DFT (r2SCAN) gives HoIn2O4Cl in P4/mmm (remark: doubtful: the cell isn't fully relaxed) a cell volume per atom of 16.1 Å³/atom.